Simulation summary

- GaN, Hg atom occupying a Ga lattice site, charge 0, spin 1/2, about Cs symmetry, nucleus: Ga with 4 N at 1.93 to 1.94 Å, 1.94 Å from the atom with the most spin, mean of 2 alike: r2SCAN on HSE06 geometries (remark: the isotropic part lacks core polarization; in a test radical the isotropic part was over 25% off the all-electron value) isotropic ⁶⁹Ga hyperfine coupling a -81.8 MHz, axial ⁶⁹Ga hyperfine coupling b (A∥ = a + 2b) 1.51 MHz
- β-Ga2O3, Cd atom occupying a Ga lattice site, charge 0, spin 1/2, on the Ga site with 6 O at a mean 2.00 Å, about C1 symmetry, nucleus: Ga with 6 O at 1.94 to 2.03 Å, 2.02 Å from the atom with the most spin: DD-PBE0 on HSE06 geometries (remark: the isotropic part lacks core polarization) isotropic ⁶⁹Ga hyperfine coupling a -45.5 MHz, axial ⁶⁹Ga hyperfine coupling b (A∥ = a + 2b) 0.17 MHz